crystal  system  method  remark  energy relative to 0.5 rock-salt MgO + 0.5 wurtzite ZnO [meV per formula unit]
a (110) superlattice of rock-salt MgO and ZnO  1 and 1 cation planes in turn, stress-free  r2SCAN+rVV10  not checked against measurements  68.8